Computed values

| Formula | System | Theory | Remark | Log10 of the forward rate constant in s⁻¹ (200 °C, per site at unit coverages) | Log10 of the forward rate constant in s⁻¹ (300 °C, per site at unit coverages) | Log10 of the forward rate constant in s⁻¹ (400 °C, per site at unit coverages) | Log10 of the backward rate constant in s⁻¹ (300 °C, per site at unit coverages) |
|---|---|---|---|---|---|---|---|
| reaction Ru(dmbd)(CO)3* + O* → Ru(dmbd)(CO)2* + CO2* on Ru(10-11) | dmbd: 2,3-dimethylbutadiene | harmonic transition-state theory on r2SCAN+rVV10//rev-vdW-DF2 | the same calculation in rev-vdW-DF2 missed its lab check on barriers; only an estimate, as no saddle converged | -5.9 | -2.5 | -0.1 | 3.8 |